| formula | symmetry | system | functional | remark | surface energy [J/m2] |
|---|---|---|---|---|---|
| SrSnP | #129 | (100) face, 4.3-Å-thick slab | DFT-r2SCAN | doubtful: it includes the strain energy of another functional's geometry | 0.7 |
| ordered NbAs₁.₅P₀.₅ | #8 | (010) face, 6.7-Å-thick slab | optB86b-vdW | doubtful: it includes the strain energy of another functional's geometry | 1.9 |